{"formula": "Ba₂Nb₅O₉(001) (P4/mmm) on a BaSnO₃(100) (Pm-3m) substrate, fit 2", "xc": "r2SCAN+rVV10", "shortest distance across [Å]": 2.51, "interface dipole [eV]": -1.55}
{"formula": "Fd-3m TiW(100) [bcc (100)] on F-43m GaN(100), fit 2", "xc": "r2SCAN+rVV10", "shortest distance across [Å]": 2.04, "interface dipole [eV]": -3.10}
{"formula": "Pm-3m CuAu3(111) on I4122 CdAs2(110)", "xc": "r2SCAN+rVV10", "shortest distance across [Å]": 2.54, "interface dipole [eV]": 1.26}
{"formula": "NbN(10-10) (P-6m2) on a CuI(110) (F-43m) substrate", "xc": "r2SCAN+rVV10", "shortest distance across [Å]": 1.93, "interface dipole [eV]": 0.617}
{"formula": "ZrRh₃(111) (Pm-3m) on an AlN(11-20) (P6₃mc) substrate", "xc": "r2SCAN+rVV10", "shortest distance across [Å]": 2.13, "interface dipole [eV]": 0.269}
{"formula": "NbSe₂(0001) (P6₃/mmc) on a HgF₂(111) (Fm-3m) substrate", "xc": "r2SCAN+rVV10", "shortest distance across [Å]": 2.87, "interface dipole [eV]": -0.843}
{"formula": "Fm-3m ScAs(100) on P63mc ZnO(10-10), fit 2", "xc": "r2SCAN+rVV10", "shortest distance across [Å]": 2.09, "interface dipole [eV]": -0.173}
{"formula": "P41212 Ti5Si4(100) on F-43m BAs(111)A, fit 4", "xc": "r2SCAN+rVV10", "shortest distance across [Å]": 2.00, "interface dipole [eV]": -0.171}
{"formula": "Ti₃AlN(100) (Pm-3m) on a BN(100) (F-43m) substrate, fit 2", "xc": "r2SCAN+rVV10", "shortest distance across [Å]": 1.98, "interface dipole [eV]": -2.95}
{"formula": "P63/mmc PtSb(10-11) on Fm-3m LiH(100), fit 2", "xc": "r2SCAN+rVV10", "shortest distance across [Å]": 1.62, "interface dipole [eV]": 2.28}
{"formula": "MoB(001) (I4₁/amd) on a CaO(100) (Fm-3m) substrate, fit 2", "xc": "r2SCAN+rVV10", "shortest distance across [Å]": 2.08, "interface dipole [eV]": 1.78}
{"formula": "IrO₂(110) (P4₂/mnm) on a BeS(110) (F-43m) substrate", "xc": "r2SCAN+rVV10", "shortest distance across [Å]": 1.53, "interface dipole [eV]": 1.10}
{"formula": "TiN(100) (Fm-3m) on a CaSnF₆(01-12) (R-3) substrate", "xc": "r2SCAN+rVV10", "shortest distance across [Å]": 1.95, "interface dipole [eV]": -0.702}
{"formula": "Pnnm Pd2B(101) on Cm ScAl3N4(010) [wurtzite (11-20)]", "xc": "r2SCAN+rVV10", "shortest distance across [Å]": 2.17, "interface dipole [eV]": 1.36}
{"formula": "Fm-3m NiSi2(111) on F-43m BAs(111)A, fit 3", "xc": "r2SCAN+rVV10", "shortest distance across [Å]": 2.04, "interface dipole [eV]": -0.416}
{"formula": "TaN(100) (Fm-3m) on a CaO(100) (Fm-3m) substrate, fit 2", "xc": "r2SCAN+rVV10", "shortest distance across [Å]": 2.40, "interface dipole [eV]": 1.41}